## Ba₄OBr₆ in P6₃mc, #186, Cs_Ba (10-fold site), site fraction 1/16
DFT-HSE06 results
substitution energy: 4.1 eV